Crystal; Space group; Method; Remark; Energy of mixing from MgSc5Cu6 and MgSc5Ni6 in the Immm structure [meV/atom]
MgSc5Cu3Ni3; Imm2, No. 44; r2SCAN+rVV10; doubtful: it includes the strain energy of another functional's geometry; 1.206